DFT results

formula  space group  observed  functional  rigidity modulus [GPa]  Young's modulus [GPa]  transverse contraction ratio  ρ_calc [g cm⁻³]  modulus of hydrostatic compression [GPa]  A_U
Zr6CoSb2  P-62m  -  r2SCAN  70.6  178  0.26  7.38  122  0.08
Rb3H6TeO6Cl3  R-3c  -  r2SCAN  8.0  20.9  0.31  3.03  17.4  0.70
Hg2CdTe2S  Cmc21  -  r²SCAN+rVV10  13.6  37.3  0.37  7.10  48.2  0.39
NbTeSe  R3m  -  r²SCAN+rVV10  26.4  65.2  0.24  6.67  35.4  2.1
C16H16N4O4  P-1  -  r²SCAN+rVV10  13.3  34.7  0.31  1.62  16.7  17
CoInNbS3  P21/m  -  r2SCAN  24.4  59.5  0.22  4.92  29.1  2.6
Mg2ZrIn4Sn  I4/mmm  -  r2SCAN  24.3  64.6  0.33  6.46  62.5  0.36
CsCeS2  R-3m  -  r²SCAN+rVV10  23.4  59.1  0.26  4.44  41.8  0.66
C14 Laves phase BaMg2  -  -  r2SCAN  13.5  33.7  0.25  3.03  22.6  0.17
Sc2Ir5SnSi2  P4/mbm  -  r2SCAN  111  284  0.28  12.9  215  0.05
Ba3HfF10  Cmcm  -  r2SCAN  27.0  71.2  0.32  5.84  65.1  0.04
Ba3YB9O18  P63/m  density 3.89 g/cm³ (calculated from X-ray cell)  r2SCAN  30.8  78.4  0.27  3.87  48.9  1.8
ZnFe(CO3)2  P-1  -  r²SCAN+U  49.9  133  0.33  4.19  124  0.68
HfPd2Bi  P4/mmm  -  r2SCAN  33.5  91.8  0.37  12.7  115  0.65
Ca2Pd4InSn  P-3m1  -  r2SCAN  32.4  84.1  0.30  7.42  63.9  0.38
Sc5Ag4Ga  P4/mmm  -  r2SCAN  36.1  95.2  0.32  6.13  88.5  1.1
Sr4In3  R-3  -  r2SCAN  16.4  41.0  0.25  4.68  27.5  0.61
Hf4ZnPN2  P-6m2  -  r2SCAN  114  280  0.23  11.6  171  0.04
LaPd4Bi4  I4/m  -  r²SCAN+rVV10  20.1  54.9  0.36  10.4  65.6  0.59
Nb7B6C3  Cmmm  -  r2SCAN  214  517  0.21  7.39  296  0.10
Hf5VN6  C2/m  -  r2SCAN  168  417  0.24  12.6  268  0.34
Sr2AgZn3  Cm  -  r2SCAN  16.0  42.6  0.33  5.56  40.7  0.72
Y2Ni2Pd  Immm  -  r2SCAN  23.2  64.9  0.40  7.26  104  2.0
ZnSe3O9  Cc  -  r2SCAN  8.0  21.7  0.35  3.74  19.0  5.2